First-principles data

r²SCAN gives In2W2O5 (C2/m) a volume per atom of 14.8 Å³ per atom.

r²SCAN gives SnNbO3F(010) surface (Pna2_1) an E_surf of 0.30 J m-2.

r²SCAN+U predicts that LaCu3AlTc3O12 (P2_1/m) has a formation energy from the elements of -1.97 eV atom⁻¹.

r²SCAN+rVV10 gives Ni2SnTe3 (Pc) a volume per atom of 21.0 Å³ per atom.

r²SCAN gives BiPO4(010) surface (C2/c) an E_vac − E_VBM of 7.43 eV.

r²SCAN+U predicts that Zn3Mn5O8 (R-3m) has a calculated bandgap of 1.02 eV.

PBEsol predicts that Pd12GeSi5 (P-62m) has a magnetization M of 0.00 μ_B/atom.

r²SCAN gives ZnSc2S4 (P4/mmm) a magnetization M of 0.00 μ_B/atom.

r²SCAN predicts that NaWSi2 (I4/mmm) has a calculated bandgap of 0.00 eV.

r²SCAN+rVV10 predicts that CuAgBi (P1) has a magnetization M of 0.00 μ_B/atom.

r²SCAN+rVV10 gives ZnAlPO (C2/c) a formation energy from the elements of -1.56 eV atom⁻¹.

HSE06 gives InBH4 (Cmcm) a calculated bandgap of 3.15 eV.

r²SCAN+U gives CuCdO2 (P2_1/c) a formation energy from the elements of -1.02 eV atom⁻¹.

r²SCAN predicts that Nb3V2N6(10-12) surface (P6_3/mcm) has a workfunction of 3.77 eV.

r²SCAN+rVV10 predicts that Zn3O2(CO3) (P6_3/mmc) has a formation energy from the elements of -1.40 eV atom⁻¹.

r²SCAN predicts that W2MoN6 (R32) has a crystal density of 10.64 g/cm³, a formation energy ΔE_cp relative to the most competing phases of 84 meV per atom and a crystal binding energy relative to isolated atoms of 5.97 eV atom⁻¹.